With r²SCAN, we obtain for a Ni_Ru^0 center in rhombohedral RuNi (space group R-3m, No. 166) (Ru-rich case, periodic cell with 32 atoms) a formation enthalpy of -0.65 eV.